Simulation summary

With r2SCAN+rVV10 with its own Born charges and ε∞, we obtain for perovskite KNbO3 ((110) film at +2% biaxial strain, space group Cm, pseudocubic axes a ≤ b, single domain at 0 K and fixed strain) (remark: this method missed its lab check; functionals disagree over twofold along one direction; functionals give different space groups; the cell is polar, so this may be a frozen ferroelectric's response; one mode may be slightly unstable) a static permittivity along a of 36.6, a static permittivity along b of 36.6 and a static permittivity along c of 20.5.